compound  space group  system  method  remark  energy relative to the C2 order with 38% unlike pairs [meV/atom]
Hg$_3$STe$_2$  C2, #5  48% unlike-species pairs, C2 ordering  r²SCANh  doubtful: it includes the strain energy of another functional's geometry  7.137